DFT results

r2SCAN+rVV10 gives the band of the O-H stretch of hydrogen-bonded OH bonded to two Al (the higher in wavenumber of 2 such; one mode per cell) at the reacting site before the step O-SiMe3* + AlMe3 → O-AlMe2* + SiMe4 (earlier: SiMe3(NMe2) binds at O-H and loses NMe2 as HNMe2) on hydroxylated α-Al2O3(0001), with 15.3 bridging OH per nm² (1.4 nm² cell) (remark: such values missed their lab check in r2SCAN+rVV10; rough for a hydrogen-bonded group) an anharmonicity-corrected wavenumber (Morse model) of 3665 1/cm. r2SCAN+rVV10 gives the band of the O-H stretch of weakly hydrogen-bonded OH bonded to Si (the lower in wavenumber of 2 such; one mode per cell) at the reacting site after the step O-SiMe3* + ZnEt2 → O-ZnEt* + SiMe3Et (earlier: SiMe3(NMe2) binds at O-H and loses NMe2 as HNMe2) on SiO₂(101) (α-cristobalite, 4.9 single silanols/nm²) (1.6 nm² surface cell) (remark: such values missed their lab check in r2SCAN+rVV10; the product may have lower forms; rough for a hydrogen-bonded group) an anharmonicity-corrected wavenumber (Morse model) of 3471 1/cm. r2SCAN+rVV10 gives the band of the N-H stretch of weakly hydrogen-bonded NH bonded to Hf and Si (one mode per cell) at the reacting site before the step N-Hf(NH2)(NEtMe)2* + NH3 → N-Hf(NH2)2(NEtMe)* + HNEtMe (earlier: Hf(NEtMe)4 binds at N-H and loses NEtMe as HNEtMe, then NH3 replaces the grafted group's NEtMe with NH2, releasing HNEtMe) on NH₂/NH-terminated β-Si₃N₄(0001) (6.0 NH₂ nm⁻², 6.0 NH nm⁻²) (1.5 nm² surface cell) (remark: such values missed their lab check in r2SCAN+rVV10; rough for a hydrogen-bonded group) an anharmonicity-corrected wavenumber (Morse model) of 3361 1/cm.